Simulation summary

crystal, symmetry, system, theory, "nearest-neighbour Pb–Si distance, charge state +3 [Å]", displacement of Pb from the lattice site in charge state +3 [Å], "nearest-neighbour Pb–Si distance, charge state +2 [Å]", displacement of Pb from the lattice site in charge state +2 [Å], "nearest-neighbour Pb–Si distance, charge state +1 [Å]", displacement of Pb from the lattice site in charge state +1 [Å]
3C-SiC, F-43m, Pb on C's site, DD-RSH-CAM, 2.41, 0.01, 2.35, 0.05, 2.32, 0.06